| compound | system | functional | remark | O 1s XPS binding energy shift (initial-state approximation) referenced to the mean of all O sites in the defect-free film [eV] | initial-state O 1s core-level binding energy shift relative to the same atom in the defect-free structure [eV] |
|---|---|---|---|---|---|
| amorphous InGaZnO₄ (a-InGaZnO₄) | O atom (bonded to 1 In and 2 Ga; 2.74 Å from the defect) at an O vacancy (charge 0; the missing O was bonded to 1 In and 2 Ga; nearest metals Ga at 1.9 Å, In at 2.2 Å, Ga at 3.0 Å, In at 3.0 Å and Zn at 3.5 Å) | r2SCAN meta-GGA | not checked against measurements; a learned potential made the glass; includes a lasting rearrangement of the glass; with the core hole its sign may differ | -0.11 | -0.15 |